DFT results

| formula | symmetry | system | method | remark | result |
|---|---|---|---|---|---|
| AlBAs₂ | P4̄m2 | -1.5% biaxial strain in the (001) plane | r²SCAN+D3(BJ) | - | energy relative to the unstrained cell 4.913 meV/atom; mean in-plane stress, positive in tension -2.994 GPa |
| SnGe₃C₂ | P3m1 | - | HSE06 | - | volume 16.9 Å³/atom |
| Y3PdAg2 | P-3m1 | on the lattice of Y3PdZn2 | PBEsol | without LO-TO splitting | highest zone-center phonon 164 cm-1 |
| Mg3Y6Cu2Ni | Cmmm | +1% biaxial strain in the (010) plane | r²SCAN | - | volume 24.4 Å³/atom |